Calculated properties

CdBi2Se4, 2D slab, on the lattice of PbBi2Se4 by GGA-PBEsol → computed band gap 0.60 eV
PbCd4Se5 (Imm2), -0.75% biaxial strain in the (010) plane by HSE06@PBE → computed band gap 1.75 eV
CaAgPO4 (Cmcm) by RPBE → computed band gap 2.17 eV
Au2ZnSiS4 (I-42m) by GGA-PBEsol → computed band gap 0.29 eV